First-principles data

Compound; Case; Method; Remark; Result
a free-standing (001) film of 6 cation layers cut from polar orthorhombic (Pca21) Hf0.5Zr0.5O2; polar axis c, Hf and Zr in alternate planes, 1×2 cell, with 1 × (F⁻ added on the positive face and O replaced by F on the negative face) per 53 Å² cell; HSE06 on r²SCAN+rVV10 geometries; "not checked against measurements; includes the effect of the field from its faces' net charge"; "area-normalized excess energy ΔE/2A (average of both faces, relative to the crystal and free HF and H₂O at 0 K) 1.334 J/m²; formation energy relative to bulk monoclinic P21/c and gas-phase HF and H₂O at 0 K 434.2 meV per cation"
substrate-free ZrO₂ film 8 cation layers thick, cut parallel to the (001) plane of the tetragonal P42/nmc crystal; indexed using lattice constants 3.6 × 3.6 × 5.2 Å, uncoated, variable-cell relaxation in plane, as-cut area basis; PBEsol on r²SCAN+rVV10 geometries; "not checked against measurements; the film left that phase as it relaxed, and what it became depends on the search"; "surface excess energy per unit area relative to the parent crystal, averaged over both sides 0.971 J/m²; ΔE_tot w.r.t. the bulk P21/c phase 274.4 meV per cation; vacuum-level difference ΔE_vac between the two sides (absolute value) 0.00 eV"
isolated slab with 2 metal-atom layers built from bulk antipolar Pbca HfO₂ in the (001) orientation; indexed with a = 10.0 Å, b = 5.2 Å, c = 5.0 Å, no adsorbates; LDA on r²SCAN+rVV10 geometries; "not checked against measurements; the film left that phase as it relaxed, and what it became depends on the search"; "surface excess energy per unit area relative to the parent crystal, averaged over both sides 1.688 J/m²; ΔE_tot w.r.t. the bulk P21/c phase 1399.7 meV per cation; vacuum-level difference ΔE_vac between the two sides (absolute value) 0.00 eV"